Calculated properties

ordered In₀.₄Ga₀.₄Al₀.₂As in R3m, +1.2% shear, axes [112̄0] and [11̄00] by DFT (PBEsol) -> average nearest-neighbor distance 2.484 Å, minimum first-shell distance around Al 2.445 Å, maximum distance from Al to its first-shell neighbors 2.504 Å
ordered Cs₀.₅Rb₀.₅ in P4/mmm, ε_biax = +3% in the (100) plane, all other strains zero by DFT (PBE) -> average nearest-neighbor distance 5.304 Å, minimum first-shell distance around Rb 5.304 Å, maximum distance from Rb to its first-shell neighbors 5.463 Å
molybdenum(IV) telluride (MoTe₂), two-dimensional crystal by DFT (PBEsol) -> average nearest-neighbor distance 2.701 Å, thickness between the outermost atoms 3.605 Å, length of lattice vector a 3.483 Å, avg. NN distance at the Te site (3 neighbors) 2.701 Å
cobalt monoboride (CoB) in Pnma, +2.4% [010] uniaxial strain, lateral dimensions fixed by DFT (PBE) -> average nearest-neighbor distance 1.978 Å, minimum first-shell distance around Co 2.083 Å, maximum distance from Co to its first-shell neighbors 2.176 Å
Fe4Co3Pt in Cmmm, +2% uniaxial strain along [010], other dimensions held by DFT (PBE) -> average nearest-neighbor distance 2.493 Å, minimum first-shell distance around Co 2.466 Å, maximum distance from Co to its first-shell neighbors 2.511 Å
SnZrBa₂O₆ in P4/mmm, in the Pb₂ZrSnO₆ lattice by DFT (r2SCAN) -> average nearest-neighbor distance 2.231 Å, avg. NN distance at the Ba site (4 neighbors) 2.910 Å
GaIn₂P₃ in P3m1, +3.6% shear, axes [11̄00] and [112̄0] by DFT (PBEsol) -> average nearest-neighbor distance 2.439 Å, minimum first-shell distance around Ga 2.350 Å, maximum distance from Ga to its first-shell neighbors 2.468 Å
HgClI in P-4m2, +1.5% shear strain between [100] and [001] by PBE+D3(BJ) -> average nearest-neighbor distance 2.676 Å, minimum first-shell distance around Hg 2.528 Å, maximum distance from Hg to its first-shell neighbors 2.844 Å
FeCoBaAs₂ in I4̄m2, ε_biax = +2% in the (001) plane, all other strains zero by DFT (PBEsol) -> average nearest-neighbor distance 2.536 Å, minimum first-shell distance around Ba 3.401 Å, maximum distance from Ba to its first-shell neighbors 3.941 Å
PtSnSe₄, two-dimensional crystal, strained +2.4% along both in-plane axes by DFT (PBEsol) -> average nearest-neighbor distance 2.555 Å, thickness between the outermost atoms 2.920 Å, minimum first-shell distance around Pt 2.518 Å, maximum distance from Pt to its first-shell neighbors 2.528 Å
SC16 GaAs in Pa-3 by DFT (PBEsol) -> average nearest-neighbor distance 2.428 Å, length of lattice vector a 6.930 Å, avg. NN distance at the Ga site (4 neighbors) 2.480 Å
LaOBiS₂, two-dimensional crystal, strained -1.6% along both in-plane axes by DFT (PBE) -> average nearest-neighbor distance 2.522 Å, thickness between the outermost atoms 11.53 Å, minimum first-shell distance around S 2.513 Å, maximum distance from S to its first-shell neighbors 2.847 Å
manganese gallium sulfide (MnGa₂S₄), two-dimensional crystal, strained +1.5% along both in-plane axes by DFT (PBE) -> average nearest-neighbor distance 2.359 Å, thickness between the outermost atoms 9.079 Å, minimum first-shell distance around Mn 2.325 Å, maximum distance from Mn to its first-shell neighbors 2.435 Å
Mn2Sb in P4/nmm, +2.25% shear strain between [001] and [110] by DFT (PBEsol) (remark: not the ground state; doubtful) -> average nearest-neighbor distance 2.622 Å
BiMnS₂Cl in C2/m, ε_biax = +3% in the (001) plane, all other strains zero by DFT (PBEsol) -> average nearest-neighbor distance 2.552 Å, minimum first-shell distance around Bi 2.612 Å, maximum distance from Bi to its first-shell neighbors 3.005 Å
TiBiFe2O6 in R3, +2.25% shear strain between [11-20] and [0001] by DFT (PBE) (remark: not the ground state) -> average nearest-neighbor distance 1.989 Å, minimum first-shell distance around Fe 1.962 Å, maximum distance from Fe to its first-shell neighbors 2.282 Å
Zn₂Ag₂LaNa in Cm, +1.6% [010] uniaxial strain, lateral dimensions fixed by DFT (PBEsol) -> average nearest-neighbor distance 2.776 Å, minimum first-shell distance around La 3.086 Å, maximum distance from La to its first-shell neighbors 3.810 Å
OsMgCa₂O₆ in Fm3̄m, in the Sr₂MgOsO₆ lattice by DFT (PBEsol) -> average nearest-neighbor distance 2.100 Å, avg. NN distance at the Ca site (12 neighbors) 2.781 Å
Au₃RbPI in P3m1, +3% shear, axes [112̄0] and [0001] by DFT (PBEsol) -> average nearest-neighbor distance 2.580 Å
ordered Ge₀.₂₅Si₀.₇₅O₂ in P2/m, in the SnSi₃O₈ lattice by DFT (PBE) -> average nearest-neighbor distance 1.844 Å, avg. NN distance at the Ge site (6 neighbors) 1.936 Å
Ni₃PtCo₂Fe₂ in P4mm, -3% [001] uniaxial strain, lateral dimensions fixed by DFT (PBE) -> average nearest-neighbor distance 2.473 Å, minimum first-shell distance around Fe 2.441 Å, maximum distance from Fe to its first-shell neighbors 2.601 Å
NiPt₃Ge₂Si₂ in Pm, ε_biax = +2.4% in the (001) plane, all other strains zero by DFT (PBE) -> average nearest-neighbor distance 2.457 Å, minimum first-shell distance around Ni 2.398 Å, maximum distance from Ni to its first-shell neighbors 3.157 Å
HfZrO4 in I-4m2, on the lattice of HfTiO4 by DFT (PBEsol) -> average nearest-neighbor distance 1.987 Å, avg. NN distance at the Zr site (6 neighbors) 2.024 Å
WReS₃Se, two-dimensional crystal by DFT (PBEsol) -> average nearest-neighbor distance 2.404 Å, thickness between the outermost atoms 3.319 Å, length of lattice vector a 3.120 Å, lattice parameter b 5.531 Å, avg. NN distance at the Re site (6 neighbors) 2.431 Å
ordered Hf₀.₅Ti₀.₅N in Pmmn, in the HfZrN₂ lattice by DFT (PBE) -> average nearest-neighbor distance 2.276 Å, avg. NN distance at the Ti site (6 neighbors) 2.274 Å
VWS₄, two-dimensional crystal, strained +1.5% along both in-plane axes by DFT (PBE) -> average nearest-neighbor distance 2.387 Å, thickness between the outermost atoms 3.017 Å, minimum first-shell distance around V 2.370 Å, maximum distance from V to its first-shell neighbors 2.402 Å
SnBi2Te4 in I-4m2, on the lattice of GeBi2Te4 by DFT (PBE) -> average nearest-neighbor distance 3.091 Å, avg. NN distance at the Sn site (6 neighbors) 3.102 Å
ordered Cd₀.₅Zn₀.₅SnO₃ in R3, -1.5% [112̄0] uniaxial strain, lateral dimensions fixed by DFT (r2SCAN) -> average nearest-neighbor distance 2.053 Å, minimum first-shell distance around Sn 2.024 Å, maximum distance from Sn to its first-shell neighbors 2.132 Å
PtSb in P6₃/mmc, in the PtBi lattice by DFT (PBE) -> average nearest-neighbor distance 2.847 Å, avg. NN distance at the Sb site (6 neighbors) 2.912 Å
TiGeN2O in Cc, +0.75% shear strain between [001] and [100] by DFT (r2SCAN) -> average nearest-neighbor distance 1.801 Å, minimum first-shell distance around O 1.766 Å, maximum distance from O to its first-shell neighbors 1.807 Å
TaAl5 in R-3c, +2.25% uniaxial strain along [0001], other dimensions held by DFT (PBEsol) -> average nearest-neighbor distance 2.769 Å, minimum first-shell distance around Ta 2.790 Å, maximum distance from Ta to its first-shell neighbors 2.893 Å
NiPdGeSi in Pmn2₁, ε_biax = +1% in the (100) plane, all other strains zero by DFT (PBE) -> average nearest-neighbor distance 2.421 Å, minimum first-shell distance around Pd 2.475 Å, maximum distance from Pd to its first-shell neighbors 2.865 Å